gas-phase dissociation ZnMeCl → ZnMe + Cl by B2GP-PLYP-D3(BJ)//ωB97X-D3(BJ) (remark: not checked against measurements) -> ΔE_diss(0 K) 4.62 eV